Simulation summary

Compound	Functional	Remark	Result
amorphous Si0.62B0.38O1.102N0.472	r²SCAN with HSE06's shift	a learned potential made the glass	calculated E_Tauc 5.69 eV; refractive index at 633 nm 1.616
amorphous In20Ge16Te64 (at.%)	r²SCAN with HSE06's shift	a learned potential made the glass; this method failed a lab check: Tauc gap, between like materials	calculated E_Tauc 0.606 eV